We ran PBEsol on lonsdaleite (carbon) (space group P6_3/mmc) (remark: without LO-TO splitting) and found that its highest optical phonon frequency at Γ is 1310 cm-1. In experiments on C (diamond, Fd-3m), the highest zone-centre phonon is 1332 cm⁻¹ (single crystal, Raman).